DFT results

compound	space group	system	functional	result
ordered Cd0.5Zn0.5Te	P3m1	+1.5% biaxial strain in the (0001) plane	bond-order (force field)	E_strain 3.952 meV per atom; mean biaxial stress (tension positive) 1.304 GPa
ordered WSe1.75Te0.25	P3m1	-1% biaxial strain in the (0001) plane	PBE+D3(BJ)	E_strain 2.988 meV per atom; mean biaxial stress (tension positive) -2.325 GPa
GaInSeTe	Fmmm	+2.4% uniaxial strain along [100]	SevenNet-0 (machine-learned potential)	E_strain 2.476 meV per atom; axial stress under uniaxial loading (tensile positive) 1.130 GPa
IrO4Ti	Cmmm	+2% uniaxial strain along [001], other dimensions held	MACE-MPA-0 (machine-learned potential)	E_strain 4.931 meV per atom; axial stress under uniaxial loading (tensile positive) 7.236 GPa
Al4C5HfZr	R3m	+1% biaxial strain in the (0001) plane	SevenNet-0 (machine-learned potential)	E_strain 3.181 meV per atom; mean biaxial stress (tension positive) 4.137 GPa
CuScTe2	P3m1	-2% uniaxial strain along [11-20]	PET-OMat-S+D3(BJ) (machine-learned potential)	E_strain 1.958 meV per atom; axial stress under uniaxial loading (tensile positive) -1.244 GPa
As2CaCoNi	I-4m2	-1% biaxial strain in the (110) plane	MACE-MPA-0 (machine-learned potential)	E_strain 1.037 meV per atom; mean biaxial stress (tension positive) -1.042 GPa
HfS2Se2Sn	Pm	+1% uniaxial strain along [001]	PBE+D3(BJ)	E_strain 0.661 meV per atom; axial stress under uniaxial loading (tensile positive) 0.915 GPa